DFT results

r²SCAN gives C3 Nb2 W2 (C2/m) a mean bond length between the W site and its 4 nearest neighbours of 2.140 Å.

GGA-PBEsol predicts that Cd1 Mg1 O4 Zn2 (Pm) (remark: without LO-TO splitting) has a highest optical phonon frequency at Γ of 586 cm-1.